Computed values

Crystal & System & Method & Remark & Result \\
\hline
the gas-phase reaction Mo(NEt2)6 → Mo(NEt2)5 + NEt2 & - & r²SCAN-D4//PBE0-D3(BJ) & not checked against measurements; a species has a lower, rearranged form & bond dissociation energy at 298 K (as an enthalpy) 124.0 kJ/mol \\
amorphous HfO2 with 6.7 OH per nm² & reaction [C2H5O]* + HfCp(NMe2)3 → NMe2* + [C2H5O]Hf(C5H5)(NMe2)2 (HfCp(NMe2)3 = (cyclopentadienyl)tris(dimethylamido)hafnium) at a full inhibitor layer of ethanol (bound by EtOH + OH* → C2H5O* + H2O; 5.9 per nm²), 1.19 nm² cell, gas at 10 Pa & transition-state theory on rev-vdW-DF2//r²SCAN+rVV10 & not checked against measurements; a higher saddle may lie on the way; from a constrained structure, not a true saddle; in the adsorbed product the ligand only bridges to the surface; one patch of a glass that a learned potential made; the constraint may raise the top; with estimated vibrations & log10 of the net turnover frequency in s⁻¹ at 150 °C, neglecting competing reactions -38.7; log10 of the net turnover frequency in s⁻¹ at 250 °C, neglecting competing reactions -32.7; log10 of the net turnover frequency in s⁻¹ at 350 °C, neglecting competing reactions -28.6 \\
low-density a-InGaZnO$_{4}$ model with ρ = 4.75 g·cm⁻³ & In atom (bonded to 6 O; to 5 O without the defect; 2.83 Å from the defect) at interstitial H (charge -1; as a hydroxyl; nearest metals In at 2.7 Å, In at 2.8 Å, In at 2.8 Å, Ga at 2.8 Å and Ga at 2.9 Å) & r²SCAN & not checked against measurements; a learned potential made the glass; it may ionize in a larger cell; metals trap two of the electrons, and in HSE06 such forms are almost never as stable as charge +1; includes a lasting rearrangement of the glass; without the cell's charged background, about 0.2 eV higher per unit of positive charge; with the core hole its sign may differ & initial-state contribution to the In 1s binding energy shift from the average over In atoms in the defect-free film 0.60 eV; initial-state In 1s core-level binding energy shift relative to the same atom in the defect-free structure 0.45 eV \\
NO adlayer on the N/Ti-terminated TiN(100) surface & 1.07 nm² of surface per periodic cell & r²SCAN+rVV10//rev-vdW-DF2 & not checked against measurements; the surface itself rearranges & coverage-averaged adsorption energy at 13.0/nm², per adsorbate, negative when stable -1.51 eV; coverage-averaged adsorption energy at 14.9/nm², per adsorbate, negative when stable -1.42 eV \\